Simulation summary

| formula | space group | system | method | result |
|---|---|---|---|---|
| BaSO$_3$ | P2$_1$/m | - | PBEsol | static dielectric constant 9.0 |
| K4ZnBiAs | R3m | +0.5% biaxial strain in the (10-10) plane | HSE06@PBE | calculated E$_g$^dir 0.963 eV |